Simulation summary

Compound, Space group, System, Method, Remark, Result, experiment
ClEu4F7, P-43m, -, DFT-PBEsol, -, maximum spin magnetic moment on a single atom 6.668 Bohr magnetons; excess enthalpy over a mechanical mixture of Fm-3m EuF2 and Fm-3m EuCl2 72.50 meV/atom, -
AlAsInP, R3m, "point defect Zn(In), 1 of 7 replaced", DFT-PBEsol, -, unit-cell parameter a 4.052 Å; lattice parameter c 19.93 Å; avg. dopant–NN distance (4 neighbors) 2.382 Å; change in average atomic volume -1.832 %, -
SnPt2S2Te4, -, sheet, LAK, -, electron affinity χ 4.19 eV, -
α-OSn, P4/nmm, -, MACE-MPA-0 (machine-learned potential), doubtful: it includes the strain energy of another functional's geometry, formation energy from the elements -1.40 eV per atom, formation enthalpy -1.455 eV/atom (298 K)
In2N5Sc3, C2/m, -, DFT-PBE, -, computed bandgap energy 1.60 eV, -
α-cristobalite SiO2, P41212, "(001) surface, 5.2 Å film", DFT (LDA), -, electron affinity χ 4.72 eV, "SiO2 (amorphous): electron affinity 0.9 eV (300 K, approximate)"
BaSr, Pm-3m, "Eu substituting for Ba, 1 in 16", MACE-MPA-0 (machine-learned potential), -, energy of substitution 0.08 eV, -
(010) Al2As2InP surface, Cm, film 8.1 angstroms in thickness, DFT-PBEsol, -, electron affinity χ 4.17 eV, -
InGaNAs, P3m1, -, MACE-MPA-0 (machine-learned potential), without LO-TO splitting, highest Γ-point phonon frequency 430 cm-1, -
HgSO4, -, sheet, MS2, -, electron affinity χ 4.98 eV, -
GaAlO3, R3c, "(11-20) surface, 7.3 Å film", HSE06@PBE, -, electron affinity χ 4.41 eV, -
(100) Al2Y3 surface, P42/mnm, film 12.4 angstroms in thickness, DFT-PBE, -, electronic density of states near the Fermi level (within about 0.2 eV) 1.181 states/eV per atom, -